DFT results

When W–O bond cleavage in WO2(OH)-OWO2OH (a cluster model of WO3) by HF in aqueous solution (2 additional explicit waters, etchant concentration 1 mol/L, via initial coordination of the entering group to the metal) is calculated with PBE0-D3(BJ)/SMD//B3LYP-D4 (remark: this method missed its lab check; no saddle was found, so a constrained structure stands in for it; includes the metal's uptake of water; the metal may hold too few waters; forms with a further bridge, which can be much lower, were left out), the free energy of the third transition state (W-O bond breaking) with respect to the isolated reactants at 25 °C is 15.1 kJ/mol. When acidic Si–O hydrolysis (cluster: Si(OH)3-OSi(OH)2F, model for: SiO2, etchant: aq. H3O⁺) (3 additional explicit water molecules, 1 M etchant, associative mechanism) is calculated with ωB97M-V/C-PCM//B3LYP-D4 (remark: this method missed its lab check; a structure keeps a stray imaginary mode; probably too high, as the hydronium must stay beside the bond), the relative Gibbs energy of TS3 (Si-O scission and H transfer, 25 °C, separated reactants = 0) is 93.1 kJ/mol. We ran ωB97M-V/SMD//B3LYP-D4 on aqueous-phase Si–N bond cleavage by H2O in the silicon nitride model cluster SiF3-NHSiH3 (associative path, 1 extra explicit water, pure water) (remark: this method missed its lab check; no saddle was found, so a constrained structure stands in for it) and found that its free energy of the third transition state (Si-N bond breaking) with respect to the isolated reactants at 25 °C is -6.4 kJ/mol. When the aqueous cleavage of the Si-N bond of Si(NHSiH3)(NH2)2-NHSiH3 (a cluster model of silicon nitride) by water (3 further explicit waters, in pure water, associative path) is calculated with r2SCAN-D4/SMD//B3LYP-D4 (remark: this method missed its lab check; in ωB97M-V/SMD it lies below a neighboring minimum, so is no barrier from that side), the free energy of the third activated complex (H transfer) relative to the sum of the individual reactant free energies at 25 °C is 23.5 kJ/mol. We ran LC-ωPBE-D3(BJ)/SMD//B3LYP-D4 on Si–N bond scission by aqueous HF/HCl in the SiN_x model cluster Si(NHSiH3)2(NH2)-NHSiH3 (3 additional explicit water molecules, 1 M preassociated etchant, associative pathway) (remark: this method missed its lab check) and found that its free energy of the third transition state (Si-N bond breaking) with respect to the isolated reactants at 25 °C is -52.0 kJ/mol and its ΔG(separated reactants → product complex) at 25 °C is -106.0 kJ/mol. We ran ωB97M-V/C-PCM//B3LYP-D4 on the H3PO4-induced splitting of the Si–N bond in a water-solvated silicon nitride cluster (Si(NH2)3-NH2) (4 additional explicit water molecules, 1 M etchant, associative mechanism) (remark: this method missed its lab check; in ωB97M-V/SMD it lies below a neighboring minimum, so is no barrier from that side) and found that its free energy of the third activated complex (H transfer) relative to the sum of the individual reactant free energies at 25 °C is -48.4 kJ/mol. We ran r2SCAN-D4/SMD//B3LYP-D4 on the aqueous cleavage of the Sn-O bond of Sn(OH)3-OGa(OH)2(H2O) (a cluster model of an oxide of In, Ga, Zn or Sn, such as IGZO or ITO) by oxalic acid (3 additional explicit waters, etchant concentration 1 mol/L, via initial coordination of the entering group to the metal) (remark: this method missed its lab check; no saddle was found, so a constrained structure stands in for it; includes the metal's uptake of water; the metal may hold too few waters; forms with a further bridge, which can be much lower, were left out) and found that its free energy of the third transition state (Sn-O bond breaking) with respect to the isolated reactants at 25 °C is -88.6 kJ/mol. When the scission of the Si-N bond of Si(OH)3-NHSiH3 (a Si3N4 model cluster) by OH⁻ in aqueous solution (4 additional explicit water molecules, 1 M etchant, associative mechanism) is calculated with LC-ωPBE-D3(BJ)/SMD//B3LYP-D4 (remark: this method missed its lab check; in ωB97M-V/SMD it lies below a neighboring minimum, so is no barrier from that side), the relative Gibbs energy of TS3 (Si-N scission and H transfer, 25 °C, separated reactants = 0) is 28.8 kJ/mol. We ran ωB97M-V/C-PCM//B3LYP-D4 on Ga–P bond cleavage in Ga(OH)2(H2O)-PH2 (a cluster model of GaP) by H3PO4 in aqueous solution (2 additional explicit waters, etchant concentration 1 mol/L, via initial coordination of the entering group to the metal) (remark: this method missed its lab check; in ωB97M-V/SMD it lies below a neighboring minimum, so is no barrier from that side; includes the metal's uptake of water; the metal may hold too few waters) and found that its free energy of the third transition state (Ga-P bond breaking) with respect to the isolated reactants at 25 °C is -26.7 kJ/mol. We ran LC-ωPBE-D3(BJ)/SMD//B3LYP-D4 on Y-O bond breaking by F⁻(aq) in Y2O3 modeled as an YF2(H2O)-OY(OH)2(H2O) cluster (3 additional explicit waters, etchant concentration 1 mol/L, via initial coordination of the entering group to the metal) (remark: this method missed its lab check; in ωB97M-V/SMD it lies below a neighboring minimum, so is no barrier from that side; includes the metal's uptake of water; the metal may hold too few waters; forms with a further bridge, which can be much lower, were left out) and found that its free energy of the third transition state (Y-O bond breaking) with respect to the isolated reactants at 25 °C is -36.7 kJ/mol.